Computed values

Si dangling bond (backed by three N) near the interface of SiO2 on Si3N4, d_int = 6.8 Å (in a-Si3N4, from interface #1) by HSE06 (remark: one site in one model; a metastable level; a nearby site is lower; a lower state of another sort isn't counted; this method missed its lab check) => transition level above valence band of amorphous Si3N4 (0/-1) 3.26 eV